First-principles data

We ran HSE06-D3//r2SCAN+rVV10 on CH2 adsorbed on Si(100)-(2×1), with one Cl on each dimer atom (coverage 0.85 per nm², reacted: its C on 2 Si, inserted into a surface bond, and in the surface 1 Si-Si bond opened) (remark: not checked against measurements; other products may be lower) and found that its reactive chemisorption energy, gas-phase reference (negative = exothermic) is -4.91 eV.